## a-HfO2 (6.7 OH/nm²), F atom (bonded to Ta; one of 3 alike) of intact adsorbed TaF5, at a coverage of 0.84/nm²
HSE06 ΔSCF on r2SCAN+rVV10 geometries results
remark: its lab check passed, but had no case like this; one small patch, and a learned potential made the glass
core-level F 1s binding energy (from the vacuum level of the adsorbate-free surface, calibrated to one measured line): 689.70 eV

## clean Ta(110), F atom (in F4W; bonded to W, and to Ta of the surface; one of 3 alike) of reacted WF6 (split into F4W (on Ta) and 2 × F (on Ta)), at a coverage of 0.81/nm²
PBEsol ΔSCF on r2SCAN+rVV10 geometries results
remark: its lab check passed, but had no case like this; other products may be lower
core-level F 1s binding energy (from the Fermi level, calibrated to one measured line): 685.38 eV